Simulation summary

Calculations on RuH₃(O)F + SiH₄ → RuH₄(O) + SiH₃F (gas-phase ligand exchange) with transition-state theory with Eckart tunneling on PW6B95-D3(BJ)//ωB97X-D3(BJ) (remark: not checked against measurements; a species has a lower, rearranged form) yield a decadic logarithm of the reaction rate constant in cm³ per molecule per second at 100 °C in the high-pressure limit of -15.0, a decadic logarithm of the reaction rate constant in cm³ per molecule per second at 200 °C in the high-pressure limit of -14.7, a decadic logarithm of the reaction rate constant in cm³ per molecule per second at 300 °C in the high-pressure limit of -14.4 and a decadic logarithm of the reaction rate constant in cm³ per molecule per second at 400 °C in the high-pressure limit of -14.2. With r2SCAN, we obtain for interstitial oxygen in amorphous InGaZnO₄ (charge -2, as an oxide ion, with O bonded to Ga at 1.81 Å, Zn at 1.90 Å, Zn at 1.96 Å) (remark: a learned potential made the glass) a highest harmonic LVM wavenumber of the defect in a rigid host of 677 cm-1 and a net atomic charge of that O from Bader analysis of -1.32 e.